DFT results

## K2PdCd2Cl8 [C2/m, no. 12]
DFT-r2SCAN results
atomic volume: 26 Å^3/atom

## CoPt3Al4 [R3, no. 146]
DFT-HSE06 results
atomic volume: 14 Å^3/atom

## Cr8Rh [I4/mmm]
r2SCAN+rVV10 results
atomic volume: 12 Å^3/atom

## elpasolite Cs2AgBiBr6
PET-MAD-S 1.6 (machine-learned potential) results
atomic volume: 36 Å^3/atom

## Rb4Au2O [C2/m, no. 12]
DFT-PBEsol results
atomic volume: 32 Å^3/atom

## Ta4Ni3PtSi4 [P-43m]
PET-OMat-S (machine-learned potential) results
atomic volume: 16 Å^3/atom

## Fe2Pt3 [Fdd2, no. 43]
PET-OMat-S (machine-learned potential) results
atomic volume: 15 Å^3/atom

## Co2Cu5 [R-3m, no. 166]
MACE-MPA-0 (machine-learned potential) results
atomic volume: 12 Å^3/atom

## ordered Ta0.5Nb0.5Mo [Cmm2, no. 35]
MACE-MPA-0 (machine-learned potential) results
atomic volume: 17 Å^3/atom

## Ti4MnSe8 [F-43m]
PET-OMat-S (machine-learned potential) results
atomic volume: 23 Å^3/atom

## Cu3Al5 [C2/m, no. 12]
PET-OMat-S (machine-learned potential) results
atomic volume: 14 Å^3/atom

## LaAg3Al [I4mm, no. 107]
DFT-r2SCAN results
atomic volume: 22 Å^3/atom